First-principles data

Li$_2$CdSiSe$_4$ in I$\bar{4}$, #82, -1.2% (001) biaxial strain / PET-OMat-S (machine-learned potential) / strain energy 0.855 meV per atom / avg. in-plane stress (+ = tension) -0.456 GPa
cubic perovskite PbGeO$_3$, [001] axis strained uniaxially by +1% / SCAN / strain energy 0.766 meV per atom / longitudinal stress in uniaxial tension (+) or compression (−) 2.303 GPa
Mo$_4$S$_5$Te$_3$ in Pm, #6, under uniaxial strain of +3% in the [010] direction, other dimensions fixed / PBE+D3(BJ) / strain energy 9.188 meV per atom / longitudinal stress in uniaxial tension (+) or compression (−) 4.991 GPa
InGaAl2P4 in R3m, #160, -1% biaxial strain in the (0001) plane / GFN1-xTB (tight binding) / strain energy 2.094 meV per atom / avg. in-plane stress (+ = tension) -1.499 GPa
cadmium mercury zinc sulfide (CdHgZn$_2$S$_4$) in P3m1, #156, +1% (0001) biaxial strain / PET-MAD-S 1.6 (machine-learned potential) / strain energy 1.472 meV per atom / avg. in-plane stress (+ = tension) 1.025 GPa
platinum lead antimonide (Pt$_6$PbSb) in P4/mmm, #123, [110] axis strained uniaxially by -1.5% / PET-OMat-S (machine-learned potential) / strain energy 0.959 meV per atom / longitudinal stress in uniaxial tension (+) or compression (−) -1.333 GPa
Pt$_3$NiGeSi$_3$ in Pm, #6, [100] axis strained uniaxially by -1% / MACE-MPA-0 (machine-learned potential) / strain energy 0.737 meV per atom / longitudinal stress in uniaxial tension (+) or compression (−) -1.637 GPa
barium iron cobalt arsenide (BaFeCoAs$_2$) in I$\bar{4}$m2, #119, -2% (001) biaxial strain / PET-OMat-S (machine-learned potential) / strain energy 3.447 meV per atom / avg. in-plane stress (+ = tension) -1.572 GPa
zirconium titanium oxide (ZrTi$_3$O$_8$) in Cm, #8, (100)-plane biaxial strain: +2.4%, cell clamped out of plane / PET-OMat-S (machine-learned potential) / strain energy 15.93 meV per atom / avg. in-plane stress (+ = tension) 7.650 GPa
platinum palladium nickel silicide (PtPd$_2$Ni$_3$Si$_3$) in Pm, #6, -2% (001) biaxial strain / MACE-MPA-0 (machine-learned potential) / strain energy 5.973 meV per atom / avg. in-plane stress (+ = tension) -3.734 GPa
In6TeSSe4, 2D sheet, +3.2% uniaxial strain in its plane, at right angles to a shortest lattice vector, other dimensions held / r2SCAN / strain energy 6.039 meV per atom / uniaxial stress (tension positive) 1.691 N/m
InGa5P3As3 in Cm, -2.25% biaxial strain in the (001) plane, other dimensions held / GFN1-xTB (tight binding) / strain energy 12.05 meV per atom / avg. in-plane stress (+ = tension) -3.832 GPa
InGaN2 in Cm, +1% uniaxial strain along [001] / GFN1-xTB (tight binding) / strain energy 0.409 meV per atom / longitudinal stress in uniaxial tension (+) or compression (−) 0.892 GPa
W3MoS8 in Imm2, +1.5% biaxial strain in the (010) plane / PET-OMAD-S+D3(BJ) (machine-learned potential) / strain energy 7.143 meV per atom / avg. in-plane stress (+ = tension) 4.507 GPa
Ge5Si in P-3m1, -1% biaxial strain in the (0001) plane / PET-OMAD-S (machine-learned potential) / strain energy 2.275 meV per atom / avg. in-plane stress (+ = tension) -1.652 GPa
potassium silver selenide (KAg$_3$Se$_2$) in C2/m, #12, +1.5% (010) biaxial strain / PET-OMAD-S (machine-learned potential) / strain energy 1.735 meV per atom / avg. in-plane stress (+ = tension) 0.798 GPa
Mg$_2$CdPAs in P3m1, #156, +2.4% (0001) biaxial strain / SevenNet-l3i5 (machine-learned potential) / strain energy 7.745 meV per atom / avg. in-plane stress (+ = tension) 2.342 GPa
Mg2SiO4 in Fd-3m, -2% biaxial strain in the (001) plane / rigid-ion Morse (force field) / strain energy 8.319 meV per atom / avg. in-plane stress (+ = tension) -7.174 GPa
copper indium telluride (CuInTe$_2$) in I$\bar{4}$2d, #122, +2.25% (110) biaxial strain / PBE+D4 / strain energy 7.995 meV per atom / avg. in-plane stress (+ = tension) 1.831 GPa
gallium aluminum nitride (Ga$_3$AlN$_4$) in P$\bar{4}$3m, #215, (001)-plane biaxial strain: +2%, cell clamped out of plane / PBEsol / strain energy 11.04 meV per atom / avg. in-plane stress (+ = tension) 7.798 GPa
InGaAl2O6 in Cm, #8, -1% biaxial strain in the (001) plane / PET-MAD-S 1.6 (machine-learned potential) / strain energy 1.076 meV per atom / avg. in-plane stress (+ = tension) -1.732 GPa
FeSb2 in Pnnm, -0.75% biaxial strain in the (010) plane / PBEsol / strain energy 1.883 meV per atom / avg. in-plane stress (+ = tension) -2.163 GPa
B2 FeAl, (001)-plane biaxial strain: +2%, cell clamped out of plane / MEAM (force field) / strain energy 7.624 meV per atom / avg. in-plane stress (+ = tension) 4.655 GPa
ruthenium cobalt nickel silicide (RuCoNiSi$_6$) in P3m1, #156, under +5.4% shear between [1$\bar{1}$00] and [11$\bar{2}$0] / PET-OMat-S (machine-learned potential) / strain energy 4.771 meV per atom / σ$_{shear}$ 2.060 GPa